Calculated properties

When pyridine adsorbed on amorphous SiO2 with 4.1 Si-CH3 per nm² (molecular adsorption, coverage 0.69 nm⁻²) is calculated with HSE06-D3//r²SCAN+rVV10 (remark: not checked against measurements; one small patch, and a learned potential made the glass), the E_slab+ads − E_slab − E_ads,free is -0.74 eV. When amorphous InGaZnO4 (cooled at 270 K/ps) (defect-free, quenched sample 3) is calculated with HSE06 ΔSCF on r²SCAN geometries (remark: such values missed their lab check; a learned potential made the glass), the shift in mean XPS binding energy difference (O 1s − In 3d), referenced to crystalline In₂O₃ is 0.02 eV, the shift in mean XPS binding energy difference (O 1s − Ga 2p), referenced to crystalline β-phase Ga₂O₃ is -0.32 eV and the shift in mean XPS binding energy difference (O 1s − Zn 2p), referenced to crystalline ZnO is -0.27 eV.